When Ta$_2$FeZn (space group #123) is calculated with RPA@r2SCAN (remark: doubtful: it includes the strain energy of another functional's geometry), the enthalpy of formation is 0.0 eV atom⁻¹.
When HfSnMnN (space group #63) is calculated with GGA-PBEsol (remark: doubtful: it includes the strain energy of another functional's geometry), the enthalpy of formation is -0.1 eV atom⁻¹.
When RuRhNi$_3$Al$_5$ (space group #99) is calculated with DFT-LDA (remark: doubtful: it includes the strain energy of another functional's geometry), the enthalpy of formation is -0.8 eV atom⁻¹.
When Pb$_4$SnSe$_3$Te$_2$ (space group #160) is calculated with r²SCAN, the enthalpy of formation is -0.5 eV atom⁻¹.
We ran r2SCAN+rVV10 on Pt5GaAs (space group P4/mmm) (remark: doubtful: it includes the strain energy of another functional's geometry) and found that its enthalpy of formation is -0.4 eV atom⁻¹.
We ran r²SCAN on Sn3Ge5S8 (space group Cm) (Cm order with 38% unlike pairs) (remark: doubtful: it includes the strain energy of another functional's geometry) and found that its enthalpy of formation is -0.2 eV atom⁻¹.
We ran r²SCAN on CsIF$_2$ (space group #166) and found that its enthalpy of formation is -2.1 eV atom⁻¹.
We ran SOGGA11 on Ta$_3$CdN (space group #63) (remark: doubtful: it includes the strain energy of another functional's geometry) and found that its enthalpy of formation is -0.4 eV atom⁻¹.
We ran RPA@PBEsol on MnFe$_2$Si$_3$ (space group #65) (remark: doubtful: it includes the strain energy of another functional's geometry) and found that its enthalpy of formation is -0.2 eV atom⁻¹.
When Bi$_2$Si$_2$O$_7$ (space group #12) is calculated with HSE, the enthalpy of formation is -2.2 eV atom⁻¹.
We ran GGA-PBEsol on Au2C2N2SeS (space group Pm) and found that its enthalpy of formation is 0.5 eV atom⁻¹.
When Ga$_2$Al$_2$P$_3$Sb (space group #8) is calculated with PBEsol+D3, the enthalpy of formation is -0.4 eV atom⁻¹.